Simulation summary

Ti6CoCu5 (space group Cmm2)
functional: LDA
remark: doubtful: it includes the strain energy of another functional's geometry
formation energy from the elements: -0.2 eV per atom

CrCuAl (space group P4/nmm), Zn substituting for Al (Zn_Al), substituted fraction x = 1/8
functional: r²SCAN
a: 2.940 Å
c: 8.523 Å
⟨dNN⟩ (dopant site, 14-fold coordination): 2.696 Å
relative change in mean atomic volume: -0.053 %

Zr2Pt9Sn (space group P4/mmm), neutral Sn-on-Pt antisite (Sn_Pt) (site 2 of 4), supercell of 24 atoms
functional: r²SCAN
average outward displacement of the defect's nearest neighbors: 0.044 Å
maximum change in position of a host atom: 0.123 Å

YCu2Al3 (space group P6/mmm), Zn substituting for Al (Zn_Al), substituted fraction x = 1/18
functional: PBEsol
density of electronic states g(E) within roughly 0.4 eV on either side of the Fermi level: 0.268 states/eV per atom

(001) TaIr2 surface (space group I4_1/amd), film thickness 12.0 Å
functional: vdW-DF-cx
remark: doubtful: it includes the strain energy of another functional's geometry
γ_surf: 3.7 J/m²

Mg6Rh2Pd (space group P-3m1), Ag substituting for Mg (next to 3 Mg, 1 Pd and 3 Rh), 1 in 24
functional: HSE06
density of electronic states g(E) within roughly 0.4 eV on either side of the Fermi level: 0.229 states/eV per atom

(010) ordered InP0.2As0.2Sb0.6 surface (space group Imm2), film thickness 6.7 Å
functional: r²SCAN
E_vac − E_CBM: 4.4 eV

FeGa5 (space group I4/mcm), In substituting for Ga (In_Ga) (2-fold site), substituted fraction x = 1/20
functional: PBEsol
remark: doubtful
near-EF spin polarization: -17.45 %
net μ_spin per cell: 2.213 μ_B
maximum spin magnetic moment on a single atom: 0.789 μ_B

CuMnBiSe3 (space group P21/m)
functional: MACE-MPA-0 (machine-learned potential)
remark: not the ground state
lowest Γ-point phonon frequency excluding acoustic modes (imaginary reported as negative): 16.75 cm⁻¹

MgY2Cu2 (space group P4/mbm), neutral Mg-on-Y antisite (Mg_Y), supercell of 30 atoms
functional: r²SCAN
density of electronic states g(E) within roughly 0.4 eV on either side of the Fermi level: 0.790 states/eV per atom

MgAuBiTe3 (space group P2_1/m), Cd substituting for Mg (Cd_Mg), substituted fraction x = 1/4
functional: r²SCAN
density of electronic states g(E) within roughly 0.4 eV on either side of the Fermi level: 0.219 states/eV per atom

La2BiSbO8 (space group I-4)
functional: r²SCAN
mean atomic volume: 15 Å³ per atom

ScHfNi, (001)-oriented film, ~8 Å thick, indexed on the ordered crystal's axes, outermost Sc replaced by Si
functional: HSE06
vacuum work function: 3.8 eV

Sn2Si4CGe5 (space group R3)
functional: MACE-MPA-0 (machine-learned potential)
elastic stiffness c44: 22.46 GPa
polycrystalline Poisson's ratio ν (Hill average): 0.299
calculated Vickers hardness (empirical relation): 3.774 GPa

Ga2Al2NP3 (space group Pm), Si substituting for Al (Si_Al) (site 1 of 4), substituted fraction x = 1/8
functional: r2SCAN+SOC
energy of substitution: 1.2 eV

TaNbCrRu, (110)-oriented film, ca. 11 Å thick, outermost chromium exchanged for vanadium
functional: PBEsol
total magnetic moment per atom: 0.1 Bohr magnetons per atom